First-principles data

| Crystal | Space group | Case | Method | Remark | Energy relative to the Fm-3m order [meV/atom] |
|---|---|---|---|---|---|
| BaCaTi2O6 | P4/mmm | P4/mmm order with 33% unlike pairs | r2SCAN | - | -18.55 |
| ScPb<sub>2</sub>SbO<sub>6</sub> | P4/mmm, no. 123 | P4/mmm order with 33% unlike pairs | PBE0 | doubtful: it includes the strain energy of another functional's geometry | 71.30 |
| Sr<sub>2</sub>FeOsO<sub>6</sub> | P4/mmm, no. 123 | P4/mmm order with 33% unlike pairs | PET-OMat-S (machine-learned potential) | - | 56.71 |
| cesium silver antimony chloride | P4/mmm, no. 123 | P4/mmm order with 67% unlike pairs | PBEsol | - | 30.42 |
| Ni<sub>2</sub>MnIn | P4<sub>2</sub>/mmc, no. 131 | - | PBEsol | doubtful: it includes the strain energy of another functional's geometry | 45.65 |
| WMoO<sub>6</sub> | P4/mmm, no. 123 | P4/mmm order with 67% unlike pairs | PBE | - | -0.381 |
| Ba<sub>2</sub>ScSbO<sub>6</sub> | P4/mmm, no. 123 | P4/mmm order with 33% unlike pairs | r2SCAN | - | 89.92 |
| Cs<sub>2</sub>PbSnBr<sub>6</sub> | P4/mmm, no. 123 | P4/mmm order with 33% unlike pairs | SevenNet-l3i5 (machine-learned potential) | - | -0.040 |
| Ca2TiSiO6 | P4/mmm | P4/mmm order with 67% unlike pairs | LDA | doubtful: it includes the strain energy of another functional's geometry | 31.51 |